{"compound": "Cd₃Mg₃S₅Te", "space_group": "P3m1, #156", "system": "[0001]–[11̄00] shear strain: +6.75%", "method": "PBEsol", "mean distance to the closest neighbouring atom [Å]": 2.498, "shortest Cd nearest-neighbour distance [Å]": 2.511, "distance from cadmium to the furthest atom in its first coordination sphere [Å]": 2.815}
{"compound": "HgO₄V₂", "space_group": "I4₁/a, #88", "method": "PBE+U", "atomic volume [Å³/atom]": 12.8}
{"compound": "Mo₂SSeTe₂", "space_group": "P3m1, #156", "method": "r2SCAN+rVV10", "density [g cm⁻³]": 6.891, "mean distance to the closest neighbouring atom [Å]": 2.563, "length of lattice vector a [Å]": 3.390, "c [Å]": 13.51, "average distance from the Mo site to its 6 nearest neighbors [Å]": 2.599}
{"compound": "AlGaInSb₃", "space_group": "P3m1, #156", "method": "PBE", "remark": "doubtful", "Hill-averaged shear modulus GH [GPa]": 22.73, "Hill Young's modulus EH [GPa]": 57.83, "elastic stiffness constant C11 [GPa]": 73.96, "elastic stiffness constant C12 [GPa]": 30.59, "elastic stiffness constant C13 [GPa]": 21.52, "elastic stiffness constant C33 [GPa]": 85.49}
{"compound": "O₅TiW", "space_group": "Amm2, #38", "system": "ε_biax = +2.4% in the (010) plane", "method": "r2SCAN", "remark": "doubtful", "DOS near EF (about ±0.2 eV) [states/eV per atom]": 0.059}
{"compound": "Bi4TeSe3", "space_group": "R-3m", "system": "+2% biaxial strain in the (0001) plane", "method": "PBEsol", "DOS near EF (about ±0.2 eV) [states/eV per atom]": 0.536, "strain energy per atom [meV per atom]": 5.979, "average in-plane stress (tensile positive) [GPa]": 1.711}
{"compound": "bromargyrite (AgBr)", "method": "GLLB-SC", "harmonic mean of the directional hole effective masses [m_e]": 0.606, "experimental value": "hole mass 1.71 m_e (single crystal, polaron mass; one of two values from band anisotropy, cyclotron resonance)"}
{"compound": "AlBiNi₆", "space_group": "Pmm2, #25", "method": "LDA", "E_form [eV per atom]": -0.09}
{"compound": "Ge₃HfO₈", "space_group": "P2/m, #10", "method": "PBEsol+U", "conduction-band effective mass [m_e]": 0.24}
{"compound": "Bi3TeSe2", "space_group": "P-3m1", "system": "+1.5% biaxial strain in the (0001) plane", "method": "GFN1-xTB (tight binding)", "strain energy per atom [meV per atom]": 2.325, "average in-plane stress (tensile positive) [GPa]": 0.878}
{"compound": "GeNi₂", "space_group": "P6₃/mmc, #194", "system": "using the Pt₂Ge cell parameters", "method": "PBEsol", "mean distance to the closest neighbouring atom [Å]": 2.570, "mean distance between the Ni site and its first-shell neighbors [Å]": 2.794}
{"compound": "NbSiC2", "space_group": "P63mc", "system": "at 6 GPa", "method": "PET-OMAD-S (machine-learned potential)", "atomic volume [Å³/atom]": 11.8}
{"compound": "HfO₆SnSr₂", "space_group": "Fm3̄m, #225", "system": "pressure: 2 GPa", "method": "PBE0@PBE", "calculated E_gap [eV]": 6.36}
{"compound": "AlGaSb₄Sc₂", "space_group": "P4/mmm, #123", "method": "MS2", "DOS near EF (about ±0.2 eV) [states/eV per atom]": 0.489}
{"compound": "Co₄GeSi₃", "space_group": "R3, #146", "system": "(0001) biaxial strain, ε∥ = +3%, ε⊥ = 0", "method": "PBE", "calculated E_gap [eV]": 0.00}
{"compound": "BiGePd₆", "space_group": "R3̄m, #166", "system": "(0001) biaxial strain, ε∥ = +3%, ε⊥ = 0", "method": "r2SCAN", "DOS near EF (about ±0.2 eV) [states/eV per atom]": 0.560, "strain energy per atom [meV per atom]": 26.16, "average in-plane stress (tensile positive) [GPa]": 8.055}